Within r²SCAN, an O atom (bonded to 2 In, 1 Ga and 1 Zn; 3.44 Å from the defect) at interstitial H (charge -1; as a hydroxyl; nearest metals Ga at 2.4 Å, In at 2.6 Å, In at 2.6 Å, Zn at 3.0 Å and Ga at 3.2 Å) in amorphous InGaZnO4 generated with a cooling rate of 270 K/ps (remark: such values missed their lab check; a learned potential made the glass; it may ionize in a larger cell; metals trap two of the electrons, and in HSE06 such forms are almost never as stable as charge +1; includes a lasting rearrangement of the glass) is found to have a quadrupole coupling C_Q of ¹⁷O of 3.06 MHz and a field-gradient asymmetry η of 0.88.
P on the N site in β-trisilicon tetranitride (charge -1, spin 1/2, on the N site with 3 Si at a mean 1.74 Å, about C1 symmetry, nucleus: Si with 4 N at 1.70 to 1.74 Å, 3.19 Å from the atom with the most spin) was studied in r2SCAN on HSE06 geometries (remark: this charge is never the stable one; the isotropic part lacks core polarization), where its isotropic ²⁹Si hyperfine coupling a equals -128 MHz and its axial ²⁹Si hyperfine coupling b (A∥ = a + 2b) equals -6.99 MHz.
Within r2SCAN-D4/SMD//B3LYP-D4, In-N bond breaking by HF(aq) in InN modeled as an In(OH)2(H2O)-NH2 cluster (3 additional explicit water molecules, 1 M etchant, pathway in which the metal first binds the incoming group) (remark: this method missed its lab check; the metal has fewer neighbors than in many solids, so may react far more easily than its film; the metal may hold too few waters; ωB97M-V's barriers on metals are below measured ones) is found to have a Gibbs energy barrier at 25 °C (largest rise from the reactants or any minimum reached first) of 51.9 kJ/mol and a log10 of the Eyring rate per bond in s⁻¹ (25 °C, 1 mol/L of etchant) of 3.7.
Within PBEsol + Boltzmann transport with a constant mean free path, Rh3Se8 [R-3] (geometry optimized at the r²SCAN level) (remark: not checked against measurements) is found to have a transverse orbital magnetoresistance Δρ/ρ (averaged over three axes, with field times mean free path at 100 T nm) of 0.67 %, a transverse orbital magnetoresistance Δρ/ρ (averaged over three axes, with field times mean free path at 1000 T nm) of 31 %, a longitudinal orbital magnetoresistance Δρ/ρ (averaged over three axes, with field times mean free path at 100 T nm) of 0.47 % and a longitudinal orbital magnetoresistance Δρ/ρ (averaged over three axes, with field times mean free path at 1000 T nm) of 14 %.
Within harmonic transition-state theory on RPBE//rev-vdW-DF2, the reaction Ru(Me-amd)2(CO)2* → Ru(Me-amd)2(CO)* + CO* on Ru(0001) precovered with 12.6 Si per nm² (1.59 nm² cell, Me-amd: N,N'-dimethylacetamidinate) (remark: the surface itself rearranges; an adsorbed state may be short-lived; the layer has a lower arrangement that the search missed; the layer rearranges into a lower form than its reference; the search may have missed a lower arrangement of the layer; DFT didn't follow the whole path; may be too fast, as any rise to the separated fragments isn't counted; the reactant is unbound in this method, so this means little) is found to have a log10 of the forward rate constant in s⁻¹ (200 °C) of -7.0, a log10 of the forward rate constant in s⁻¹ (300 °C) of -4.1 and a log10 of the forward rate constant in s⁻¹ (400 °C) of -2.1.
Within PBE0-D3(BJ)/SMD//B3LYP-D4, the aqueous oxidation of the Si-Si bond of Si(GeH3)(SiH3)(OH)-SiH3 (a cluster model of SiGe) by peracetic acid (3 further explicit waters, etchant at 1 mol/L, multistep oxidation) (remark: this method missed its lab check) is found to have a Gibbs energy of the product complex relative to the separated reactants (25 °C) of -482.3 kJ/mol.
Within LAK, La3ZrSb5 [P63/mcm] (geometry optimized at the r²SCAN level) (remark: without dispersion, so weakly bound layers or chains may lie too far apart) is found to have a mean Fermi velocity of 6.78 ×10⁵ m/s.
The etch step HCl(g) → Cl (on 1 Ru) + H (on 1 O) (HCl splitting its H-Cl bond, starting over Ru and O) on bare RuO2(110) (1.18 nm² cell) was studied in rev-vdW-DF2//r2SCAN+rVV10 (remark: not checked against measurements; its electronic state is in doubt; r2SCAN+rVV10's magnetism here may be an artefact), where its reaction energy (from the separated reactants to the product) equals -2.02 eV.
Within RPBE//rev-vdW-DF2, the dissociation of MoO(NH2)Cl4* into MoOCl4* and NH2* on Mo/N-terminated β-Mo2N(001) (remark: the barrier may be too low, as DFT didn't follow the whole path) is found to have an activation barrier from the adsorbed reactant of 0.52 eV.
Within transition-state theory on optB88-vdW//r2SCAN+rVV10, the reaction O-H* + MoCl5 → O-MoCl4* + HCl at a full inhibitor layer of pyrrole (bound by pyrrole + OH* → C4H4N* + H2O; 2.7 per nm²), less one molecule per cell, on amorphous Al2O3 with 7.2 OH/nm² (surface cell area 1.11 nm², p = 10 Pa) (remark: not checked against measurements; an unconfirmed saddle; one patch of a glass that a learned potential made; the separated products may be too high; the slab has a lower form; with estimated vibrations) is found to have a log10 of the net rate per site in s⁻¹, ignoring competing reactions (250 °C) of 4.0, a log10 of the net rate per site in s⁻¹, ignoring competing reactions (400 °C) of 4.1 and a log10 of the net rate per site in s⁻¹, ignoring competing reactions (550 °C) of 4.0.
Within r2SCAN+rVV10//rev-vdW-DF2, CHCHCCH(ads) → CHCHC(ads) + CH(ads) on Rh(211) (remark: not checked against measurements; the slab's lower magnetic state isn't used) is found to have a reaction energy (each species adsorbed separately) of -0.68 eV.
Within r²SCAN, Ga on the Si site neighboring the Si vacancy in 4H-carborundum [P63mc] (in the lowest-lying minimum on its diffusion path) (remark: a rival form or path lies close; the pair may not be bound; not checked against measurements) is found to have a relaxation volume (charge -1, Fermi level at the valence band top) of -4.6 Å³ and a relaxation volume (charge -1, Fermi level at the conduction band bottom) of -5.0 Å³.
a rutile-based superlattice of TiO2 and HfO2 layered parallel to the (110) plane (1/1 cation-plane sequence, zero-stress Pm cell) was studied in r2SCAN+rVV10 (remark: not checked against measurements), where its calculated band gap equals 2.75 eV.
HfO2 + 12.5 at.% Sc + 12.5 at.% Ta (cation basis), orthorhombic Pbca, antipolar (fully relaxed, single Hf24Sc4Ta4O64 SQS) was studied in GGA-PBEsol (remark: not checked against measurements), where its energy relative to the polar Pca21 phase equals -16.1 meV per formula unit.
Within r2SCAN-D4//ωB97X-D3(BJ), the gas-phase reaction Ru(EtCp)(dmpd) + Si(NH2)4 → Ru(NHSi(NH2)3)(dmpd) + EtCpH (second reactant: a molecular model of an amino group; surface modeled: silicon nitride; EtCpH: 1-ethylcyclopentadiene, dmpd: 2,4-dimethylpentadienyl) (remark: not checked against measurements; the new group bends back onto the metal, which a surface may not allow) is found to have a reaction enthalpy at 298 K of 150.0 kJ/mol.
Within r2SCAN+rVV10, the reaction Si-O + NH3 → Si-NH2 + H-O of one molecule with one Si-O bond in Si27C18O45H54 model of organosilicate glass (SiCOH) with a methyl-to-silicon ratio of 2:3 (one 1.63 Å bond chosen for a low-energy final state, first coordination shell 3 O + 1 C around the attacked Si and 2 Si around the leaving O, whose bond angle is 138°) (remark: the glass is a bond-switching model) is found to have a zero-point correction to the energy of the molecule beside the bond before it reacts (relative to the free gas and the empty glass) of 0.14 eV and a zero-point correction to the reaction energy (from the free gas and the empty glass) of 0.08 eV.